formula; symmetry; functional; result
tetragonal Li2BaP2; I4/mmm; PBE0; computed minimum direct energy gap 1.603 eV
trigonal VZrPtS6; P3m1; rVV10+SOC; "D(E) averaged from about 0.2 eV below to about 0.2 eV above E_F 0.322 states/eV per atom; highest spin moment of any atom 1.220 Bohr magnetons; maximum magnitude of the site-projected orbital moment 0.022 Bohr magnetons"